Computed values

formula; space group; system; method; remark; result; expt.
monoclinic RbGd(CO3)2; C2/c; -; r²SCAN+rVV10; -; ΔE_f -2.3 eV/atom; -
Ti4H7; P-43m; -; r²SCAN; -; "mass density 3.92 g/cm³; energy relative to competing phases 1 meV per atom; atomization energy per atom 3.71 eV/atom; D(E_F) 0.49 per eV per atom"; -
trigonal Rb2LiVCl6; P-3m1; -; r²SCAN+rVV10; the magnetic order is undecided; magnetic moment per atom 0.0 μB/atom; -
hexagonal Zr6FeBi2; P-62m; -; r²SCAN; -; mean atomic volume 22 Å3/atom; -
orthorhombic CsRuO4; Pnma; -; r²SCAN; -; mean atomic volume 20 Å3/atom; -
tetragonal Nb2Co2GaSb; I-42d; -; r²SCAN+rVV10; -; mean atomic volume 16 Å3/atom; -
tetragonal Cs2MgSiO4; I-4; -; r²SCAN; -; mean atomic volume 17 Å3/atom; -
monoclinic RhVO4; P21; -; HSE06; -; theoretical bandgap 1.4 eV; -
orthorhombic MnInOF3; Amm2; -; r²SCAN+U; -; "mass density 4.98 g/cm³; energy relative to competing phases 67 meV per atom"; -
monoclinic Li2OsNbO6; Pc; -; r²SCAN; -; mean atomic volume 10 Å3/atom; -
tetragonal Cs2FeF6; I4/mmm; -; HSE06; -; "maximum local moment m_max 3.23 Bohr magnetons; spontaneous magnetization 0.25 T; FM stabilisation energy against the most favourable competing order 0.0 meV per magnetic atom"; -
tetragonal ScTa4N5; I4/m; -; r²SCAN; -; "mass density 12.98 g/cm³; energy relative to competing phases 237 meV per atom; atomization energy per atom 7.30 eV/atom; D(E_F) 0.27 per eV per atom"; -
tetragonal BaAg2Si2; I4/mmm; without spin polarization; r²SCAN; -; bulk modulus K 70 GPa; -
trigonal BaEuAl4O8; P-31m; -; r²SCAN+U, with Eu²⁺ and U = 5 eV; -; "r2SCAN+U energy of the lowest unoccupied 4f state 13.3 eV; top of the occupied 4f states (r2SCAN+U) 2.6 eV"; -
hexagonal Zr3Ti3B2S4; P-6m2; -; r²SCAN; -; "shear modulus G 111 GPa; E 267 GPa"; -
CeRh3; Pm-3m; -; PBE; -; "shear modulus G 72.1 GPa; E 190 GPa"; -
tetragonal CsRb2KCl4; I4/mmm; -; evGW0 from r²SCAN; -; lowest direct quasiparticle bandgap at the evGW₀ level 8.49 eV; -
orthorhombic FeZrOF5; Cmc21; -; PBE; -; "mass density 3.19 g/cm³; energy relative to competing phases 24 meV per atom; atomization energy per atom 5.43 eV/atom"; -
cubic LaMn3Rh4O12; Im-3; -; r²SCAN+U; -; "maximum local moment m_max 3.38 Bohr magnetons; spontaneous magnetization 0.00 T; FM stabilisation energy against the most favourable competing order -10 meV per magnetic atom"; -
KSc2F7; Cmmm; -; r²SCAN; -; "shear modulus G 38 GPa; E 99 GPa"; -
tetragonal Pt4S3Br2; I-4m2; -; HSE06+D3; -; mean atomic volume 20 Å3/atom; -
orthorhombic NaSr3Zn5; Fdd2; -; r²SCAN; -; "mass density 4.13 g/cm³; atomization energy per atom 1.68 eV/atom; D(E_F) 0.703 per eV per atom"; -
monoclinic SrSiO3; Cm; -; PBE; -; "mass density 3.56 g/cm³; atomization energy per atom 6.08 eV/atom"; SrSiO3 (hexagonal SrSiO3): density = 3.65 g/cm³ (single crystal)
cubic Hf4Rh5Sn4; P-43m; -; r²SCAN; -; ΔE_f -0.8 eV/atom; -
MnH2; Fm-3m; -; r²SCAN; -; mean atomic volume 6 Å3/atom; -
GeSi2O6; P4/mmm; -; r²SCAN; -; ΔE_f -2.6 eV/atom; -
TlAlAs2O6; P312; -; r²SCAN+rVV10; -; theoretical bandgap 3.5 eV; -
orthorhombic ThTaN3; Pnma; -; r²SCAN; -; "mass density 11.54 g/cm³; energy relative to competing phases -174 meV per atom; atomization energy per atom 7.36 eV/atom"; -
tetragonal WIrAl2; P4/nmm; -; r²SCAN; -; "maximum local moment m_max 0.24 Bohr magnetons; spontaneous magnetization 0.00 T; unsigned degree of spin polarisation at E_F 0.0 %; FM stabilisation energy against the most favourable competing order -5 meV per magnetic atom"; -
monoclinic Cs2NiSe4; C2/m; -; r²SCAN+rVV10; -; mean atomic volume 32 Å3/atom; -
hexagonal YTiB4; P6/mmm; -; derived from the RPA on formation and cohesion (on PBEsol's orbitals); -; gravimetric heat of formation (RPA, exothermic positive) 2.663 kJ/g; -
cubic Li3Sr4H12; Im-3m; -; r²SCAN; -; mean atomic volume 11 Å3/atom; -